Within r2SCANh, SrTa2O6 (Pnma) is found to have a theoretical band gap Eg of 4.68 eV. When it is measured, the band gap is 4.4 eV (orthorhombic).
Within hybrid DFT (HSE06), Ag2MgSiSe4 (Pmn2_1) is found to have a theoretical band gap Eg of 1.96 eV.